| Compound | Space group | Case | Functional | Remark | Result |
|---|---|---|---|---|---|
| isolated system of one neutral titanium atom and one neutral nickel atom | - | CM-frame energies, classical scattering off the repulsive wall of the lowest electronic state found | scalar-relativistic r2SCAN | not checked against measurements | cross section for momentum transfer at an energy of 100 eV 2.98 Å²; cross section for momentum transfer at an energy of 300 eV 1.85 Å²; cross section for momentum transfer at an energy of 1000 eV 1.01 Å²; cross section for momentum transfer at an energy of 3000 eV 0.520 Å² |
| ionizing electron–P(SiH$_{3}$)$_{3}$ collision yielding a rearranged P(SiH$_{3}$)$_{2}$ cation, neutral SiH$_{3}$ and 2 free electrons in the gas phase | - | - | ωB97M-V//ωB97X-D3(BJ) | not checked against measurements | thermochemical threshold E$_{th}$(0 K) 10.52 eV |
| an NbOI2-type monolayer of NbOI2 | - | at +2% biaxial strain, relaxed from a polar start | r2SCAN meta-GGA | not checked against measurements | lattice constant along the metal-oxygen chain axis 3.994 Å; lattice constant along the halogen-bridged axis 7.701 Å; vertical centre-to-centre distance between the highest and lowest atoms 4.54 angstrom; metal dimerization (long minus short metal-metal distance across the halogen bridges) 1.299 Å; in-plane P_2D 181 pC/m; effective charge per metal atom averaged over the polar displacement 8.6 e |
| NiAl | Pm$\bar{3}$m | S at a vacancy trap on the Ni sublattice, S coordination: 8 Al + 6 Ni, incl. E$_{f}$ of the Ni vacancy, μ_S from S$_{2}$(g), μ_Ni from elemental Ni | RPBE on rescaled r2SCAN geometries | not checked against measurements | dissolution energy neglecting zero-point vibrations 2.03 eV; ΔE$_{sol}$ (with r2SCAN ZPE correction) 2.04 eV |
| In-Zn-O in the amorphous phase (In:Zn at. ratio 1:3) | - | O atom (bonded to 4 Zn; 2.89 Å from the defect) at an O vacancy holding one H (charge +1; as H on metal; the missing O was bonded to 1 In and 3 Zn; nearest metals In at 1.9 Å, Zn at 2.0 Å, Zn at 2.0 Å, Zn at 2.3 Å and Zn at 3.4 Å) | LAK on r2SCAN geometries | such values missed their lab check; a learned potential made the glass; includes a lasting rearrangement of the glass | NQCC C_Q for ¹⁷O 2.32 MHz |
| the reaction (Cp)* → cyclo[CCHCHCHCH]* + H* on Si-terminated IrSi(011) (axes b < a < c) | - | - | harmonic transition-state theory on RPBE//rev-vdW-DF2 | - | lg(k$_{fwd}$/s⁻¹) at 200 °C 2.8; lg(k$_{fwd}$/s⁻¹) at 300 °C 4.7; lg(k$_{fwd}$/s⁻¹) at 400 °C 6.1; common logarithm of the rate constant of the back reaction in s⁻¹ per site, at 300 °C and unit coverages 6.9 |
| ClF$_{3}$ adsorbed on hydroxylated m-ZrO$_{2}$($\bar{1}$11), 4.5 bridging OH nm⁻² | - | molecularly adsorbed at 0.75 per nm² | r2SCAN+rVV10 | at best metastable, as a reacted form is lower in r2SCAN+rVV10 | d$_{min}$(F_ads-Zr_surf) 2.15 angstrom; d$_{min}$(Cl_ads-O_surf) 1.91 angstrom; shortest O-H···F hydrogen bond length, from surface H to acceptor F 1.78 angstrom; largest change in Cl-F bond length on adsorption 0.304 angstrom |
| substitutional nitrogen impurity (N_O) in amorphous In-Ga-Zn-O of composition In:Ga:Zn = 2:1:1 | - | O site originally coordinated by Ga (1.87 Å) and two In (2.10 and 2.25 Å) | HSE06 hybrid DFT | a learned potential made the glass; not checked against measurements, and a related check on crystals missed; a single hole may be bound too weakly; one site in one model | effective electron–electron correlation energy U -0.22 eV |
| H-passivated Si(001)-(2×1) with one P atom immediately below the reaction site | - | reaction BH3(g) + H* → BH2* + H2(g) (exchange with a surface group; the two bonds swap partners) at a surface Si atom, lateral cell area of 2.36 nm² | r2SCAN+rVV10 | not checked against measurements; a higher saddle may lie on the way; a state may be no true minimum; the saddle covers only a later part of the step | activation energy of the reverse reaction starting from the adsorbed products 0.15 eV |
| TiSi$_{2}$ | Fddd | unsupported Ø 0.57 nm nanowire with [010] axial orientation, made, axes chosen so that a < b < c, 15-atom Ti$_{5}$Si$_{10}$ repeat unit, axial transport at 300 K | RPBE on rescaled r2SCAN geometries | not checked against measurements; partly reconstructed from the ideal cut; gapped, so only thermal carriers conduct and the value is very unsure | G$_{ball}$ 0.0216 G₀; ballistic conductance per unit cross-sectional area 0.0065 ×10¹⁵ S/m²; area-normalized ballistic conductance relative to bulk 0.0110; conductivity relative to bulk at the same constant relaxation time 0.0026 |
| amorphous oxide with a metal composition of In:Ga:Zn = 3:1:2 | - | Zn atom (bonded to 4 O; 3.89 Å from the defect) at an O vacancy holding one H (charge +1; as H on metal; the missing O was bonded to 2 In and 2 Zn; nearest metals Zn at 1.8 Å, In at 2.1 Å, In at 2.5 Å, Zn at 2.6 Å and In at 3.1 Å) | r2SCAN meta-GGA | such values missed their lab check; a learned potential made the glass | ⁶⁷Zn NQCC (C_Q) -14.8 MHz; quadrupole asymmetry parameter η 0.86 |
| the aqueous cleavage of the Si-N bond of Si(NH2)2F-NHSiH3 (a cluster model of silicon nitride) by water (helped by H3PO4) | - | 3 further explicit waters, etchant at 1 mol/L, associative path | r2SCAN-D4/SMD//B3LYP-D4 | this method missed its lab check | Gibbs free energy of the reactant complex relative to the separated reactants at 25 °C 7.6 kJ/mol; free energy of the Si–O bond-forming transition state TS1 relative to the isolated reactants at 25 °C 16.1 kJ/mol; ΔG of the first intermediate (adduct) vs. separated reactants at 25 °C -22.6 kJ/mol; G$_{rel}$ of the 2nd TS (2 H transfers, T = 25 °C, zero at isolated reactants) -19.4 kJ/mol; ΔG of the second intermediate vs. separated reactants (adduct, 25 °C) -64.6 kJ/mol; ΔG(isolated reactants → TS3) at 25 °C with the Si-O bond forming in TS3 -40.4 kJ/mol |
| wurtzite GaN | - | nearest-neighbor $\mathrm{O_{N}}$–$\mathrm{As_{N}}$ pair, charge +1, atom: As with 4 Ga at 2.25 to 2.27 Å, part of the defect | r2SCAN ΔSCF | such values missed their lab check | As 3d core-level shift with respect to As_Ga in the +2 charge state -4.61 eV; initial-state contribution to the As 3d core-level shift relative to substitutional As on the Ga site in charge state +2 -4.68 eV; final-state component of the As 3d CLS (vs. As_Ga with q = +2) 0.07 eV |
| In-Zn-O in the amorphous phase (In:Zn at. ratio 1:1) | - | O atom (bonded to 2 In and 2 Zn; 3.02 Å from the defect) at an O vacancy holding one H (charge +1; as H on metal; the missing O was bonded to 1 In and 3 Zn; nearest metals Zn at 1.9 Å, In at 1.9 Å, Zn at 2.1 Å, Zn at 2.6 Å and Zn at 3.3 Å) | HSE06 on r2SCAN geometries | such values missed their lab check; a learned potential made the glass | NQCC C_Q for ¹⁷O 3.76 MHz |
| ZrN | Fm$\bar{3}$m | Mo solute, rich limits from the elemental reference phases or the onset of spontaneous vacancy formation, neglecting secondary compound phases | optB86b-vdW on r2SCAN geometries | the same calculation in r2SCAN missed its lab check | equilibrium activation energy Q for diffusion via Zr vacancies in the Zr-rich limit, measured from its lowest-energy site 6.66 eV; equilibrium activation energy Q for diffusion via Zr vacancies in the N-rich limit, measured from its lowest-energy site 3.84 eV |
| uncharged aqueous species [Ti(H$_{2}$NSO$_{3}$)(OH)$_{3}$(H$_{2}$O)$_{2}$] | - | distorted octahedral, singlet, ligand bound by 1 amide N; ligand, in any protonation state: sulfamate | B3LYP-D4/C-PCM with no outer waters | - | largest harmonic wavenumber 3824 cm^-1 |